DFT results

According to r2SCAN+rVV10, samarium(III) bromide (Cmcm) (temperature: 300 K) has a κ_lat (a axis) of 3.3 W/m-K, a b-direction phonon thermal conductivity kph of 0.64 W/m-K and a κL,c of 2.2 W/m-K.
At the r2SCAN level, Cd2OS (Cmc21) (temperature: 300 K) shows a lattice thermal conductivity of 3.1 W/m-K, a lattice thermal conductivity without isotope scattering of 3.1 W/m-K, a lattice thermal conductivity including grain-boundary scattering (100 nm grains) of 2.2 W/m-K, a lattice thermal diffusivity (D_lat) of 1.6 mm²/s, a volumetric heat capacity at constant volume of 1.96 MJ/(m³ K) and an anharmonic phonon line width in % of frequency (heat-capacity-weighted average) of 3.4.
At the r2SCAN level, FeSbSe (P21/c) (temperature: 600 K) shows a κ_lat (a axis) of 7.8 W/m-K, a b-direction phonon thermal conductivity kph of 7.3 W/m-K and a κL,c of 7.9 W/m-K.
At the r2SCAN level, Y2RuO6 (P21/c) (at 600 K) shows a lattice thermal conductivity of 1.8 W/m-K, a lattice thermal conductivity without isotope scattering of 1.8 W/m-K, a lattice thermal conductivity including grain-boundary scattering (100 nm grains) of 1.5 W/m-K, a lattice thermal diffusivity (D_lat) of 0.60 mm²/s, a volumetric heat capacity at constant volume of 3.02 MJ/(m³ K) and an anharmonic phonon line width in % of frequency (heat-capacity-weighted average) of 6.8.